Simulation summary

Within LAK on r2SCAN geometries, a Ga atom (with a share of the trapped electrons; neighbours O at 1.87, 2.00, 2.02 and 2.16 Å; nearest metal Ga at 2.40 Å; 3.44 Å from the defect) at interstitial H (charge -1; as a hydroxyl; nearest metals Ga at 2.5 Å, Ga at 2.5 Å, Ga at 2.6 Å, Ga at 2.7 Å and Ga at 2.7 Å) in amorphous Ga2O3 (remark: such values missed their lab check; a learned potential made the glass; metals trap two of the electrons, and in HSE06 such forms are almost never as stable as charge +1; includes a lasting rearrangement of the glass) is found to have a ⁷¹Ga quadrupolar coupling constant C_Q of -42.5 MHz and an electric-field-gradient (EFG) asymmetry η of 0.30.